{"compound": "4H-carborundum", "system": "Si-site Mg (MgSi), Wyckoff 2a site, 4-fold coordinated by C, mean neighbour distance 1.88 Å", "method": "r²SCAN with HSE06 band edges + a polaron self-interaction correction", "remark": "a lower state may be missing; may be too deep; the host's gap may be too narrow", "E(-/2-) - E_VBM [eV]": 1.28, "E_CBM - E(-/2-) [eV]": 1.86}
{"compound": "amorphous Si3N4 with 4.3 × 10¹⁴ F/cm² and 4.3 × 10¹⁴ NH/cm²", "system": "etch step (*N)3SiF + HF(g) → (*N)2SiF2 + *NH (HF breaking the Si-N back bond), Si center, neighbors before reaction F (1.58 Å), N (1.73 Å), N (1.77 Å) and N (1.80 Å), scission of the 1.80 Å bond, 1.16 nm² cell", "method": "rev-vdW-DF2//r²SCAN+rVV10", "remark": "r2SCAN+rVV10 missed its lab check on barriers; its edge-sharing tetrahedra may be unusually reactive; one patch of a glass that a learned potential made; one site of one small amorphous model; the surface is metastable, as it has a lower form", "forward barrier from the adsorbed state [eV]": 0.97, "transition-state energy relative to the separated reactants [eV]": 0.50, "reverse activation energy [eV]": 2.30}
{"compound": "surface-bound MoF2 on silicon-terminated Mo5Si3(110)", "method": "r²SCAN+rVV10//rev-vdW-DF2", "remark": "the same calculation in rev-vdW-DF2 missed its lab check", "formation energy referenced to solid Mo and gas-phase HF and H2 [eV]": -1.28}
{"compound": "Zr_Ni at the Σ5 (310)[001] STGB of CsCl-type NiAl", "system": "Γ = 1/0.78 atoms/nm²", "method": "RPBE", "remark": "not checked against measurements", "Δ(2γ_int) per solute atom in the Rice-Wang model, solute in the as-cleaved position (negative = embrittling) [eV]": 0.42}
{"compound": "rutile cell of 8 TiO2 formula units with 2 Ti replaced with La and 1 O atom removed", "system": "most stable arrangement found, (110)-oriented film, -2% in-plane biaxial strain, P1 symmetry, axes of the ideal rutile cell, a ≤ b", "method": "r²SCAN+rVV10", "remark": "this method missed its lab check; the rutile cell is probably only metastable; the rutile cell is partly reconstructed; for one orientation of the dopants; r2SCAN+rVV10 missed a lab check of how strain shifts anatase's soft mode; undoped rutile TiO2 comes out much too soft", "soft-mode wavenumber along a [cm^-1]": 173, "soft-mode frequency along the b axis [cm^-1]": 228, "wavenumber of the soft transverse optical phonon polarised along c [cm^-1]": 125, "fraction of the a-axis ionic permittivity due to the soft mode": 0.08, "soft-mode dielectric strength normalised to the sum over all polar phonons (E ∥ b)": 0.13, "soft-mode share of the c-axis lattice permittivity": 0.24}
{"compound": "C–H activation step C5H6(a) → C5H5(a) + H(a) on tungsten (110)", "method": "harmonic transition-state theory on rev-vdW-DF2", "remark": "this method missed its lab check on barriers", "log10 of the rate constant of the forward reaction in s⁻¹ at 200 °C": 11.5, "log10 of the rate constant of the forward reaction in s⁻¹ at 300 °C": 11.8, "log10 of the rate constant of the forward reaction in s⁻¹ at 400 °C": 12.0, "base-10 logarithm of the per-site reverse rate constant in s⁻¹ at 300 °C and unit coverages": 5.3, "log₁₀ of the surface reaction probability per collision from the gas phase at 300 °C": 0.0}
{"compound": "tantalum(III) nitride", "space_group": "P-6m2, No. 187", "system": "structure type WC, equal biaxial tensile strain parallel to (0001), stress-free along the normal", "method": "r2SCAN", "interatomic distance of the most elongated Ta-N neighbor pair at 0% applied biaxial strain [Å]": 2.226, "interatomic distance of the most elongated Ta-N neighbor pair at 0.8% applied biaxial strain [Å]": 2.233, "interatomic distance of the most elongated Ta-N neighbor pair at 2% applied biaxial strain [Å]": 2.245, "interatomic distance of the most elongated Ta-N neighbor pair at 4% applied biaxial strain [Å]": 2.266, "interatomic distance of the most elongated Ta-N neighbor pair at 6% applied biaxial strain [Å]": 2.288, "interatomic distance of the most elongated Ta-N neighbor pair at 8% applied biaxial strain [Å]": 2.311}
{"compound": "diamond cubic elemental silicon", "system": "N–Sb complex (N_i–Sb_Si), +1 charge state, S = 1/2, symmetry close to Cs", "method": "PBEsol on HSE06 geometries", "remark": "sensitive to the k-mesh", "net spin magnetization summed over all N sites [electrons]": 0.01, "net spin magnetization summed over all Sb sites [electrons]": 0.04, "net spin magnetization summed over all Si sites [electrons]": 0.95}